First-principles data

With PET-OMat-S (machine-learned potential), we obtain for the (11-20) surface of Ba2ScCAs (space group P-6m2) (8.3 Å film) a surface energy of 0.10 J/m².
Calculations on a (010) slab of orthorhombic TiW (space group Cmmm) (11.3 Å slab) with PET-OMat-S (machine-learned potential) yield a surface energy of 2.15 J/m².
Calculations on a (100) slab of orthorhombic NbW (space group Cmmm) (11.3 Å slab) with PBE yield a surface energy of 3.32 J/m².
Calculations on the (001) surface of C54 TiSi2 (space group Fddd) (6.4 Å film) with r²SCAN yield a surface energy of 2.03 J/m².
With SevenNet-0 (machine-learned potential), we obtain for the (001) surface of beta-MnO2 (space group P42/mnm) (4.3 Å film) (remark: not the ground state) a surface energy of 1.77 J/m².
Calculations on a (11-20) slab of hexagonal SrIn2SbP (space group P63mc) (6.6 Å slab) with PBEsol (remark: doubtful: it includes the strain energy of another functional's geometry) yield a surface energy of 0.69 J/m².
Calculations on a (010) slab of orthorhombic MgCd2S3 (space group Imm2) (18.4 Å slab) with PBEsol yield a surface energy of 0.45 J/m².
With r²SCAN, we obtain for a (100) slab of tetragonal SrCu2Sb2 (space group P4/nmm) (4.6 Å slab) (remark: doubtful: it includes the strain energy of another functional's geometry) a surface energy of 0.60 J/m².
With PET-OMAD-S (machine-learned potential), we obtain for the (11-20) surface of TiSi3C4 (space group P3m1) (4.7 Å film) a surface energy of 2.42 J/m².
Calculations on a (0001) slab of low quartz (silica) (5.5 Å slab) with PBE (remark: doubtful: it includes the strain energy of another functional's geometry) yield a surface energy of 2.27 J/m². As measured, SiO2 (quartz, P3121) has a mean surface energy of 0.78 J/m² (powder).
With PBE, we obtain for a (11-20) slab of rhombohedral ordered Ta0.5Nb0.5C (space group R-3m) (9.4 Å slab) (remark: doubtful: it includes the strain energy of another functional's geometry) a surface energy of 3.18 J/m².
Calculations on a (010) slab of monoclinic In2GaAlSb4 (space group Cm) (6.8 Å slab) with r²SCAN yield a surface energy of 0.53 J/m².
With MACE-MPA-0 (machine-learned potential), we obtain for a (010) slab of monoclinic silver telluride (6.6 Å slab) a surface energy of 0.18 J/m².
Calculations on the (110) surface of FePt2Ni (space group Pmmm) (8.6 Å film) with PET-OMat-S (machine-learned potential) yield a surface energy of 1.73 J/m².
Calculations on a (10-11) slab of hexagonal silver oxide (12.1 Å slab) with PBEsol (remark: doubtful: it includes the strain energy of another functional's geometry) yield a surface energy of 0.76 J/m².
With r²SCAN, we obtain for a (010) slab of monoclinic Hf5NbC6 (space group C2/m) (9.8 Å slab) (remark: doubtful: it includes the strain energy of another functional's geometry) a surface energy of 3.73 J/m².
With SevenNet-l3i5 (machine-learned potential), we obtain for a (10-10) slab of rhombohedral CoNi (space group R-3m) (4.2 Å slab) a surface energy of 2.31 J/m².
Calculations on a (010) slab of alpha-PbO2-type germanium dioxide (10.8 Å slab) with SevenNet-0 (machine-learned potential) yield a surface energy of 1.17 J/m².
With PBEsol, we obtain for the (11-20) surface of LiNiOS (space group R3m) (6.1 Å film) a surface energy of 0.86 J/m².
With PBEsol, we obtain for a (11-20) slab of trigonal Ga2NAs (space group P3m1) (5.4 Å slab) a surface energy of 0.41 J/m².
With PBE, we obtain for a (10-10) slab of trigonal Al2Cu (space group P-3m1) (4.9 Å slab) (remark: doubtful: it includes the strain energy of another functional's geometry) a surface energy of 1.03 J/m².
Calculations on a (11-20) slab of trigonal GaBN2 (space group P3m1) (7.2 Å slab) with PBEsol yield a surface energy of 0.74 J/m².
Calculations on a (10-10) slab of wurtzite boron phosphide (8.3 Å slab) with PET-OMat-S (machine-learned potential) yield a surface energy of 1.56 J/m².
Calculations on a (100) slab of tetragonal ordered Ga0.8Al0.2P (space group I-4m2) (5.8 Å slab) with RPBE (remark: doubtful: it includes the strain energy of another functional's geometry) yield a surface energy of 0.75 J/m².
Calculations on a (001) slab of cubic strontium disilicide (8.1 Å slab) with PBEsol yield a surface energy of 0.97 J/m².
Calculations on the (11-20) surface of Mg2SSe (space group R-3m) (5.6 Å film) with PBEsol yield a surface energy of 1.03 J/m².
With PBEsol, we obtain for a (10-10) slab of trigonal K2Pb2Si2O7 (space group P-3) (5.0 Å slab) (remark: doubtful: it includes the strain energy of another functional's geometry) a surface energy of 0.53 J/m².
With SevenNet-0 (machine-learned potential), we obtain for a (10-10) slab of rhombohedral cobalt aluminide (space group R-3m) (3.9 Å slab) a surface energy of 1.90 J/m².
With PBEsol, we obtain for a (11-20) slab of trigonal Ga3AsSb2 (space group P3m1) (4.2 Å slab) a surface energy of 0.46 J/m².
Calculations on a (010) slab of monoclinic In4GaP4As (space group Cm) (8.2 Å slab) with PBE+D3(BJ) (remark: doubtful: it includes the strain energy of another functional's geometry) yield a surface energy of 0.81 J/m².
Calculations on the (0001) surface of GaAs (space group R-3m) (6.7 Å film) with PBEsol yield a surface energy of 0.82 J/m². In experiments on GaAs (zinc-blende, F-43m), the surface energy is 0.86 J/m² ((110) face).
Calculations on a (010) slab of orthorhombic ordered MnP0.5As0.5 (space group Pmc21) (11.8 Å slab) with PBEsol yield a surface energy of 2.25 J/m².